Computed values

Task: estimate the r²SCAN result for the (20-1) facet of Na2BaMo2O8 (sodium barium molybdenum oxide) (C2/c).
Answer: ionisation energy 7.52 eV

Q: What does r²SCAN give for the (01-1) facet of Mg2AlF7 (magnesium aluminum fluoride) (P-1)?
A: The ionisation energy is 8.99 eV.

Q: What does r²SCAN give for As2BaGe (110) (I-42d)?
A: The ionisation energy is 3.80 eV.

Task: estimate the r2SCAN+rVV10 result for rhombohedral AlNdO3 (10-14) (remark: 4f levels left out).
Answer: ionisation energy 6.70 eV

Q: What does r2SCAN+rVV10 give for STe4 (10-10) (P3221)?
A: The ionisation energy is 5.07 eV.

Task: estimate the r²SCAN result for the (001) surface of IrSbS3 (Pnma).
Answer: ionisation energy 4.92 eV

Task: estimate the r2SCAN+rVV10 result for the (001) facet of ZrSe3 (zirconium selenide) (P21/m).
Answer: ionisation energy 5.63 eV

Task: estimate the r²SCAN result for orthorhombic CaO3Ti (001).
Answer: ionisation energy 6.40 eV